Simulation summary

gas-phase dissociation MoO(Me-amd)2 → MoO(Me-amd) + Me-amd, Me-amd: N,N'-dimethylacetamidinato | r²SCAN-D4//ωB97X-D3(BJ) (remark: not checked against measurements) | ΔE_diss(0 K): 4.36 eV
gas-phase dissociation SiH2(tBu) → SiH(tBu) + H | CCSD(T)//ωB97X-D3(BJ) (remark: not checked against measurements) | ΔE_diss(0 K): 2.90 eV
gas-phase dissociation ZrMeF2 → ZrF2 + CH3 | CCSD(T)//ωB97X-D3(BJ) (remark: not checked against measurements; a ground state's spin is unsure) | ΔE_diss(0 K): 3.22 eV
gas-phase BClI2 fragmenting into BClI and atomic iodine | ωB97M-V//ωB97X-D3(BJ) (remark: not checked against measurements) | ΔE_diss(0 K): 3.37 eV
gas-phase CHClBr2 fragmenting into CClBr2 and atomic hydrogen | CCSD(T)//ωB97X-D3(BJ) (remark: not checked against measurements) | ΔE_diss(0 K): 3.97 eV
gas-phase BH3(OH2) fragmenting into BH2(OH2) and atomic hydrogen | PBE0-D3(BJ)//ωB97X-D3(BJ) (remark: not checked against measurements) | ΔE_diss(0 K): 4.20 eV
the gas-phase dissociation SiF3(NHMe) → SiF2(NHMe) + F | ωB97M-V//ωB97X-D3(BJ) (remark: not checked against measurements) | ΔE_diss(0 K): 7.03 eV
gas-phase dissociation Ga(SiMe3)Cl2 → Ga(SiMe3)Cl + Cl | ωB97M-V//ωB97X-D3(BJ) (remark: not checked against measurements) | ΔE_diss(0 K): 4.33 eV
gas-phase dissociation SiEt3Cl → SiEt3 + Cl | ωB97M-V//ωB97X-D3(BJ) (remark: not checked against measurements) | ΔE_diss(0 K): 5.19 eV
gas-phase dissociation Rh(acac)(C4H6) → Rh(acac) + 1,3-C4H6, acac: acetylacetonato, ligand: butadiene | PBE0-D3(BJ)//ωB97X-D3(BJ) (remark: not checked against measurements; a ground state's spin is unsure) | ΔE_diss(0 K): 3.11 eV
the gas-phase dissociation S(O)H → SH + O | r²SCAN-D4//ωB97X-D3(BJ) (remark: not checked against measurements) | ΔE_diss(0 K): 4.38 eV
gas-phase dissociation GaCl2(NMe2) → GaCl2 + NMe2 | PBE0-D3(BJ)//ωB97X-D3(BJ) (remark: not checked against measurements) | ΔE_diss(0 K): 3.00 eV
gas-phase CCl3O fragmenting into CCl3 and atomic oxygen, parent molecule: trichloromethoxy radical | r²SCAN-D4//ωB97X-D3(BJ) (remark: not checked against measurements) | ΔE_diss(0 K): 3.77 eV
gas-phase dissociation InMe2(NHMe) → InMe2 + NHMe | r²SCAN-D4//ωB97X-D3(BJ) (remark: not checked against measurements) | ΔE_diss(0 K): 2.68 eV
gas-phase dissociation InMe2(SMe) → InMe(SMe) + CH3 | PBE0-D3(BJ)//ωB97X-D3(BJ) (remark: not checked against measurements) | ΔE_diss(0 K): 2.56 eV
gas-phase RhH(CO)3 fragmenting into Rh(CO)3 and atomic hydrogen | CCSD(T)//ωB97X-D3(BJ) (remark: not checked against measurements) | ΔE_diss(0 K): 3.08 eV
gas-phase Nb(O)H fragmenting into NbO and atomic hydrogen | CCSD(T)//ωB97X-D3(BJ) (remark: not checked against measurements; some of this molecule's thresholds have a large triples correction) | ΔE_diss(0 K): 2.70 eV
the gas-phase dissociation MeCp → C5H4 (SMILES [C]1C=CC=C1) + CH3, parent molecule: methylcyclopentadienyl radical | r²SCAN-D4//ωB97X-D3(BJ) (remark: not checked against measurements) | ΔE_diss(0 K): 4.21 eV
gas-phase dissociation MoO2Cl(OEt) → MoO2(OEt) + Cl | CCSD(T)//ωB97X-D3(BJ) (remark: not checked against measurements; some of this molecule's thresholds have a large triples correction) | ΔE_diss(0 K): 4.28 eV
reaction Pt(CO)2(OH2)(g) → Pt(CO)(OH2)(g) + CO(g) | CCSD(T)//ωB97X-D3(BJ) (remark: not checked against measurements) | ΔE_diss(0 K): 0.76 eV
gas-phase dissociation Hf(MeCp)(NMe2)3 → Hf(MeCp)(NMe2)2 + NMe2 | r²SCAN-D4//ωB97X-D3(BJ) (remark: not checked against measurements) | ΔE_diss(0 K): 3.65 eV
reaction Al(O2CH)(g) → Al(g) + O2CH(g) | PBE0-D3(BJ)//ωB97X-D3(BJ) (remark: not checked against measurements) | ΔE_diss(0 K): 5.15 eV
gas-phase dissociation SiH2F(NsBu2) → SiHF(NsBu2) + H | PBE0-D3(BJ)//ωB97X-D3(BJ) (remark: not checked against measurements) | ΔE_diss(0 K): 3.81 eV
gas-phase dissociation BMe3(OH2) → BMe3 + H2O | r²SCAN-D4//ωB97X-D3(BJ) (remark: not checked against measurements) | ΔE_diss(0 K): 0.06 eV
gas-phase CF3SO3H fragmenting into CF2SO2OH and atomic fluorine, parent molecule: trifluoromethanesulfonic acid | CCSD(T)//ωB97X-D3(BJ) (remark: not checked against measurements) | ΔE_diss(0 K): 5.24 eV
the gas-phase dissociation TiCpF → TiF + Cp | B2GP-PLYP-D3(BJ)//ωB97X-D3(BJ) (remark: not checked against measurements) | ΔE_diss(0 K): 4.53 eV
the gas-phase dissociation MoO(NMe2)2 → Mo(NMe2)2 + O | B2GP-PLYP-D3(BJ)//ωB97X-D3(BJ) (remark: not checked against measurements) | ΔE_diss(0 K): 7.08 eV
the gas-phase dissociation RuF3Cl → RuF2Cl + F | ωB97M-V//ωB97X-D3(BJ) (remark: not checked against measurements; a ground state's spin is unsure) | ΔE_diss(0 K): 2.97 eV
gas-phase GaCl3(NH3) fragmenting into GaCl2(NH3) and atomic chlorine | PBE0-D3(BJ)//ωB97X-D3(BJ) (remark: not checked against measurements) | ΔE_diss(0 K): 4.42 eV
gas-phase dissociation SiMe3(iPr) → SiMe2(iPr) + CH3 | ωB97M-V//ωB97X-D3(BJ) (remark: not checked against measurements) | ΔE_diss(0 K): 4.03 eV
the gas-phase dissociation IrF2(NH2) → IrF2 + NH2 | r²SCAN-D4//ωB97X-D3(BJ) (remark: not checked against measurements) | ΔE_diss(0 K): 2.94 eV
gas-phase dissociation Mo(O)EtCl → MoOCl + C2H5 | ωB97M-V//ωB97X-D3(BJ) (remark: not checked against measurements; a ground state's spin is unsure) | ΔE_diss(0 K): 2.66 eV